Computed values

We ran rev-vdW-DF2 on Ta(NH)F* + H* → Ta(NH)* + HF* on the N-terminated ε-TaN(10-11) surface (remark: a reactant or product has no intact minimum) and found that its r(Ta···F) of the scissile bond in the transition structure is 3.61 Å, its transition-state F–H distance for the bond being formed is 0.97 Å, its ν‡ (magnitude of the imaginary frequency, fixed slab) is 44 cm⁻¹, its q_Bader(ads) at the TS is 0.28 e and its ZPE difference between transition state and initial state is -0.01 eV.

When TaF5* + SiCl3* -> TaF4* + SiCl3F* on Si-terminated TaSi2 (10-12) is calculated with rev-vdW-DF2 (remark: further bonds break past the saddle), the r(Ta···F) of the scissile bond in the transition structure is 2.20 Å, the transition-state F–Si distance for the bond being formed is 1.80 Å, the ν‡ (magnitude of the imaginary frequency, fixed slab) is 17 cm⁻¹, the q_Bader(ads) at the TS is -0.78 e and the ZPE difference between transition state and initial state is -0.01 eV.

When the reaction Al(CH3)2Cl* + TaF5* → Al(CH3)2ClF* + TaF4* on Al-terminated Al3Ta(110) is calculated with rev-vdW-DF2 (remark: further bonds break past the saddle), the r(Ta···F) of the scissile bond in the transition structure is 2.77 Å, the transition-state Al–F distance for the bond being formed is 2.34 Å, the ν‡ (magnitude of the imaginary frequency, fixed slab) is 139 cm⁻¹, the q_Bader(ads) at the TS is -3.01 e and the ZPE difference between transition state and initial state is -0.01 eV.